Calculated properties

| Formula | System | Functional | Remark | per-cell infrared absorption intensity for light polarized normal to the surface [km/mol] |
|---|---|---|---|---|
| amorphous SiO2 with a surface OH density of 4.1 nm⁻² | band of the torsion of OH bonded to Si (mixed with the rock of CH2 bonded to C and N; the higher in wavenumber of 2 such; one mode per cell) at the reacting site after the step O-H* + SiMe3(NC4H8) → O-SiMe2(NC4H8)* + CH4, in-plane cell area of 1.5 nm² | r2SCAN+rVV10 | not checked against measurements; one small patch, and a learned potential made the glass; the product may have lower forms | 15 |